Computed values

## antipolar o-ZrO2 (Pbca) with Si substituted at 3.12% of the cation sites, stress-free, Zr31SiO64 SQS supercell, one configuration
r2SCAN meta-GGA results
remark: not checked against measurements
calculated energy gap (counting any defect levels): 4.07 eV

## Sn:Hf0.5Zr0.5O2, tetragonal P42/nmc, 6.25% cation-site substitution with 3.12% O-site vacancies that are not charge-compensated, stress-free, Hf15Zr15Sn2O62 SQS supercell, one configuration
HSE06 on r2SCAN+rVV10 geometries results
remark: not checked against measurements
calculated energy gap (counting any defect levels): 3.94 eV

## anatase-type TiO2 containing 2 interstitial H and 1 Ti-site Sr for every 8 formula units, most stable of the configurations tested, unstressed, P2 space group
DD-PBE0 on r2SCAN+rVV10 geometries results
remark: not checked against measurements
calculated energy gap: 3.73 eV

## polar o-HfO2 co-doped on the cation sublattice with Al (3.12%) and Ta (3.12%), stress-free, single Hf30AlTaO64 special quasirandom structure, collective polarization reversal through the nonpolar tetragonal intermediate
HSE06 on r2SCAN+rVV10 geometries results
remark: the tetragonal structure is distorted
calculated energy gap (at the transition state): 5.58 eV

## TiO2 in the rutile structure with Mg on 1 of the Ti sites and H on 2 of the interstitial sites in 16 formula units, most stable of the configurations tested, unstressed P-1 structure
HSE06 on r2SCAN+rVV10 geometries results
remark: not checked against measurements; the rutile cell can't hold a distortion that may lower it
calculated energy gap: 3.61 eV

## 5-layer stack of BN in Ab Ca Ac Ca Ac stacking, bottom-up stacking notation, uppercase anions
HSE06 on r2SCAN+rVV10 geometries results
remark: not checked against measurements
calculated energy gap: 5.59 eV

## orthorhombic antipolar ZrO2 (space group No. 61, Pbca) containing gadolinium on 3.12% and niobium on 3.12% of its cation sites, stress-free, Zr30GdNbO64 SQS supercell, one configuration
HSE06 on r2SCAN+rVV10 geometries results
remark: not checked against measurements; 4f levels left out
calculated energy gap (counting any defect levels): 4.74 eV

## ZrO2 (polar orthorhombic Pca2₁) doped with Ba on 3.12% of the cation sublattice and charge-balanced by vacancies on 1.56% of O sites, (111) layer under equibiaxial strain of -1%, one Zr31BaO63 special quasi-random cell, domain-wall-free switching through Pbcm with oxygen displaced across the cation layers
HSE06 on r2SCAN+rVV10 geometries results
calculated energy gap (at the transition state): 5.00 eV

## charge-compensated La-doped tetragonal HfO2 (P42/nmc) with La on 6.25% of cation sites and vacancies on 1.56% of O sites, on a (111) polar-phase template at +1% epitaxial strain, in its own energetically favored orientation, one Hf30La2O63 quasirandom configuration
HSE06 on r2SCAN+rVV10 geometries results
remark: not checked against measurements; the tetragonal cell is distorted, and is tetragonal only on average
calculated energy gap (counting any defect levels): 5.96 eV

## ZrO2 (polar orthorhombic Pca2₁) doped with Lu on 6.25% of the cation sublattice and charge-balanced by vacancies on 1.56% of O sites, (001) film, +2% biaxial strain, one Zr30Lu2O63 SQS
HSE06 on r2SCAN+rVV10 geometries results
remark: not checked against measurements
calculated energy gap (counting any defect levels): 4.84 eV

## perovskite LaGaO3, stress-free, space group Pnma
HSE06 on r2SCAN+rVV10 geometries results
remark: not checked against measurements
calculated energy gap: 5.50 eV

## perovskite BaTiO3 with 1 Ga for Ti and 1 F for O in 8 formula units, lowest arrangement found, stress-free, space group Cm
HSE06 on r2SCAN+rVV10 geometries results
remark: not checked against measurements
calculated energy gap: 3.53 eV

## antipolar o-Hf0.5Zr0.5O2 (Pbca) with Ti substituted at 6.25% of the cation sites, on a (111) polar-phase template at +1% epitaxial strain, in its own energetically favored orientation, one Hf15Zr15Ti2O64 quasirandom configuration
DFT (PBEsol) results
remark: not checked against measurements
calculated energy gap (counting any defect levels): 2.95 eV

## (Gd,Ta)-codoped HfO2 in the non-polar Pbcn phase, with Gd on 3.12% and Ta on 3.12% of cation sites, stress-free, Hf30GdTaO64 SQS supercell, one configuration
HSE06 on r2SCAN+rVV10 geometries results
remark: not checked against measurements; 4f levels left out
calculated energy gap (counting any defect levels): 5.98 eV

## wurtzite AlN with Y on 16.7% of the cation sites, with the dopants filling adjacent basal planes in turn, stress-free, Al40Y8N48 cell
HSE06 on r2SCAN+rVV10 geometries results
remark: this method missed its lab check
calculated energy gap (counting any defect levels): 4.01 eV

## wurtzite ZnO doped with 8.33% Sr on the cation sites, zero external stress, single Zn44Sr4O48 SQS cell, concerted ferroelectric switching via layered hexagonal geometry
HSE06 on r2SCAN+rVV10 geometries results
calculated energy gap (at the transition state): 2.80 eV

## polar o-ZrO2 co-doped on the cation sublattice with La (12.5%) and Ta (12.5%), stress-free, one Zr24La4Ta4O64 SQS, most favourable unconstrained ferroelectric reversal path identified in a cell of 32 f.u.
HSE06 on r2SCAN+rVV10 geometries results
remark: the polar phase is strongly distorted
calculated energy gap (at the transition state): 5.31 eV

## 1L-WS2 on polar 1L-CuInP2Se6, (2×2)/(1×1) heterostructure, polar layer lattice-matched by strain and polarized away from the WS2 on its Cu-free face
rev-vdW-DF2 with spin-orbit coupling results
remark: not checked against measurements
calculated energy gap: 0.94 eV

## m-ZrO2 (space group P21/c) with substitutional Gd at 3.12% of cation sites and F at 1.56% of anion sites, stress-free, Zr31GdO63F SQS supercell, one configuration
HSE06 on r2SCAN+rVV10 geometries results
remark: not checked against measurements; 4f levels left out
calculated energy gap (counting any defect levels): 5.26 eV

## rutile TiO2/HfO2 (001) superlattice, period: 5 + 1 cation planes, stress: zero, space group: C2/m
DFT (PBEsol) results
remark: not checked against measurements; the rutile cell can't hold a distortion that may lower it
calculated energy gap: 2.03 eV

## polar orthorhombic (Pca21) ZrO2 with Si on 6.25% of the cation sites, with the dopants filling adjacent cation planes in turn, normal to the polar phase's b axis, stress-free, Zr30Si2O64 cell
HSE06 hybrid DFT results
remark: not checked against measurements
calculated energy gap (counting any defect levels): 5.48 eV

## m-phase ZrO2 (P21/c) containing indium at 6.25% and niobium at 6.25% of all cations, stress-free, Zr28In2Nb2O64 SQS supercell, one configuration
HSE06 on r2SCAN+rVV10 geometries results
remark: not checked against measurements
calculated energy gap (counting any defect levels): 4.61 eV

## Gd/Nb co-doped tetragonal HfO2 (P42/nmc) with 6.25% Gd and 6.25% Nb on the cation sites, stress-free, Hf28Gd2Nb2O64 SQS supercell, one configuration
HSE06 on r2SCAN+rVV10 geometries results
remark: not checked against measurements; the tetragonal cell is distorted, and is tetragonal only on average; 4f levels left out
calculated energy gap (counting any defect levels): 4.91 eV

## Y-doped rutile TiO2 with 2 Y replacing Ti and 1 O vacancy per 8 formula units, RuO2-clamped (110) epitaxial film, most stable arrangement identified, space group Cm
DD-PBE0 on r2SCAN+rVV10 geometries results
remark: not checked against measurements; the rutile cell is partly reconstructed; for one orientation of the dopants
calculated energy gap: 4.48 eV